Relaxed structures from a DFT study of Sc on Zr's site next to Y on Zr's site in ZrO2 (P21/c)

They can include metastable forms, forms that only their symmetry keeps from distorting, and reference structures, such as a clean host or a free molecule. Many lattices were held, and may come from another functional. Learned potentials proposed many of the starting structures, and made any amorphous part.

A supercell with the defect (96 O, 1 Sc, 1 Y and 46 Zr atoms, charge -1, net moment 1 μB), relaxed in HSE06:
144
Lattice="-4.2917 -10.4497 -5.2508 4.2917 -10.4497 5.2508 -11.1685 5.2249 5.2802" pbc="T T T"
Zr -3.392 -10.23 -3.738
O -4.969 -9.113 -2.74
O -4.51 -11.782 -2.502
O -4.496 -6.586 -2.504
O -2.636 -14.79 -1.814
O -7.783 -9.558 -1.805
O -2.631 -9.55 -1.841
O -2.618 -4.323 -1.838
Zr -6.068 -10.67 -1.513
Zr -6.048 -5.448 -1.533
Zr -3.836 -13.28 -1.104
Zr -8.968 -8.052 -1.078
Zr -3.81 -8.06 -1.095
O -2.108 -17.454 -0.845
O -7.26 -12.175 -0.782
O -2.16 -12.153 -0.799
O -12.374 -6.956 -0.775
O -7.25 -6.942 -0.791
O -2.114 -6.931 -0.778
O -0.271 -9.15 -0.172
O -0.19 -19.634 -0.087
O -5.395 -14.412 -0.112
O -0.242 -14.435 -0.13
O -10.529 -9.179 -0.091
O -5.378 -9.178 -0.113
O -10.526 -3.96 -0.107
O -5.378 -3.953 -0.122
O -0.228 -3.954 -0.127
O -4.94 -11.719 0.135
O -10.061 -6.49 0.141
O -4.927 -6.489 0.126
O -3.072 -13.955 0.799
O -8.201 -8.726 0.814
O -3.05 -8.732 0.808
O -13.332 -3.521 0.819
O -8.201 -3.508 0.813
O -3.047 -3.511 0.801
Zr -1.333 -18.104 1.089
Zr -1.36 -12.856 1.091
Zr -6.502 -12.846 1.114
Zr -11.637 -7.612 1.123
Zr -6.49 -7.612 1.111
Zr -1.326 -7.629 1.111
Zr -11.646 -2.395 1.128
Zr -6.492 -2.388 1.112
Zr -1.345 -2.358 1.08
Zr -4.243 -15.452 1.545
Zr 0.904 -15.458 1.514
Y 0.927 -10.306 1.49
Zr -4.25 -10.229 1.534
Zr -9.4 -5.003 1.549
Zr -4.25 -4.999 1.524
Zr 0.907 -4.988 1.524
Zr -9.397 -10.227 1.552
Zr -4.259 0.222 1.55
O -2.526 -16.569 1.811
O -7.685 -11.345 1.845
O -2.536 -11.334 1.831
O -2.54 -6.12 1.836
O -7.677 -0.883 1.836
O -12.835 -6.118 1.852
O -7.681 -6.116 1.85
O -2.55 -0.889 1.856
O -0.662 -14.358 2.488
O -5.804 -14.327 2.52
O -10.965 -9.104 2.535
O -5.814 -9.101 2.509
O -10.956 -3.884 2.514
O -5.815 -3.879 2.513
O -0.667 -3.864 2.503
O -5.819 1.354 2.535
O -0.675 -9.055 2.604
O -5.349 -17.015 2.761
O -10.505 -11.784 2.78
O -5.358 -11.793 2.766
O -0.261 -11.841 2.78
O -10.502 -6.566 2.751
O -5.354 -6.569 2.756
O -0.209 -6.528 2.757
O -10.509 -1.342 2.78
O -5.359 -1.341 2.766
O -8.619 -14.777 3.444
O -3.476 -14.784 3.426
O -8.627 -9.558 3.433
O -3.498 -9.566 3.439
O -3.495 -4.327 3.424
O -8.63 0.889 3.439
O 1.772 -9.511 3.546
O -8.642 -4.338 3.459
Zr -6.919 -15.892 3.745
Zr -12.082 -10.679 3.745
Zr -6.926 -10.679 3.747
Zr -1.776 -10.669 3.736
Zr -12.086 -5.451 3.743
Zr -6.927 -5.453 3.749
Zr -1.796 -5.424 3.72
Zr -6.919 -0.215 3.748
Zr -12.079 -0.222 3.759
Zr -9.841 -13.3 4.182
Zr -4.676 -13.284 4.169
Zr 0.498 -13.273 4.158
Zr -9.841 -8.064 4.175
Zr -4.681 -8.059 4.161
Zr 0.375 -7.978 4.203
Zr -9.824 -2.826 4.194
Zr -4.687 -2.83 4.172
Zr -9.818 2.391 4.175
O -8.12 -12.164 4.485
O -2.971 -12.171 4.469
O 2.158 -12.117 4.487
O -2.956 -6.95 4.465
O -8.13 -6.937 4.484
O -8.096 -1.708 4.453
O -6.22 -9.205 5.134
O -6.245 -3.957 5.146
O -1.12 -9.183 5.174
O -11.007 -6.583 5.319
O -10.96 -11.731 5.398
O -5.782 -11.734 5.4
O -0.644 -11.708 5.395
O -5.782 -6.495 5.376
O -0.64 -6.495 5.383
O -10.945 -1.259 5.412
O -5.77 -1.263 5.39
O -10.899 3.92 5.416
O -9.07 -8.752 6.056
O -3.926 -8.716 6.075
O 1.201 -8.712 6.066
O -3.915 -3.508 6.059
O -9.049 -3.401 6.083
O -9.056 1.723 6.081
Zr -7.341 -7.615 6.393
Zr -2.225 -7.616 6.383
Zr -7.348 -2.386 6.375
Zr -5.11 -10.236 6.798
Zr -5.122 -5.011 6.808
O -8.555 -11.359 7.119
O -3.371 -6.093 7.088
O -8.529 -0.85 7.093
O -8.422 -6.185 7.169
O -6.677 -9.125 7.781
O -6.65 -3.87 7.784
O -6.081 -6.603 8.017
Sc -7.644 -5.52 9.006
